Computed values

Within r2SCAN+rVV10, tricarbonyl(1,3-cyclohexadiene)ruthenium adsorbed on amorphous Si3N4 with 4.3 NH2 and 4.3 NH per nm² (molecular adsorption, coverage 0.86 nm⁻²) (remark: one small patch, and a learned potential made the glass; the surface is metastable, as it has a lower form) is found to have a shortest nonbonded Ru···H distance between adsorbate Ru and surface H of 3.12 Å.

Within r2SCAN+rVV10, RuCp2 adsorbed on dried amorphous SiO2, with strained, exposed Si and 1.4 free OH per nm² (molecular adsorption, coverage 0.69 nm⁻²) (remark: one small patch, and a learned potential made the glass; the surface is metastable, as it has a lower form) is found to have a shortest nonbonded Ru···H distance between adsorbate Ru and surface H of 2.75 Å and a largest change in Ru-C bond length on adsorption of 0.015 Å.